DFT results

| crystal | case | theory | work function φ [eV] |
|---|---|---|---|
| orthorhombic MoCaO3 | (210) face | PBEsol | 3.75 |